Simulation summary

- W3GeSi5 [Fmm2], V substituting for W (next to 1 Ge and 9 Si), 1 in 9: r2SCAN+SOC (remark: doubtful) density of states within about 0.4 eV of the Fermi level 0.170 states/eV per atom